| Crystal | System | Functional | Remark | Result |
|---|---|---|---|---|
| N₂H₄(ads) → NH₂NH(ads) + H(ads) on Ru(0001) at a C₂H₅ precoverage of 5.9 nm⁻² | slab area 1.02 × 10⁻¹⁴ cm² per cell | r2SCAN+rVV10//rev-vdW-DF2 | the same calculation in rev-vdW-DF2 missed its lab check on clean surfaces' barriers | activation barrier from the adsorbed reactant 0.64 eV; reverse activation barrier from the separately adsorbed products 1.57 eV; energy of the transition state less that on the clean surface, both relative to the gas 0.93 eV |
| MoO₂Cl₂(ads) → MoO₂Cl(ads) + Cl(ads) on Mo(110) at a CO precoverage of 7.1 nm⁻² | slab area 1.12 × 10⁻¹⁴ cm² per cell | rev-vdW-DF2 | this method missed its lab check on clean surfaces' barriers; it may split as it lands | activation barrier from the adsorbed reactant 0.10 eV |
| CH₃CH₂I(ads) → CH₂CH₂I(ads) + H(ads) on Ir(111) at a CO precoverage of 7.8 nm⁻² | slab area 1.03 × 10⁻¹⁴ cm² per cell | r2SCAN+rVV10//rev-vdW-DF2 | the same calculation in rev-vdW-DF2 missed its lab check on clean surfaces' barriers; the layer rearranges into a higher form than its reference, and a lower one may exist; the barrier may be too high, as the path starts above the reactants' lowest state | activation barrier from the adsorbed reactant 1.57 eV; reverse activation barrier from the separately adsorbed products 1.13 eV |
| reaction Rh(Cp)* → Rh(cyclo[CCHCHCHCH])* + H* on Rh(100) | - | RPBE//rev-vdW-DF2 | - | activation barrier from the adsorbed reactant 1.46 eV |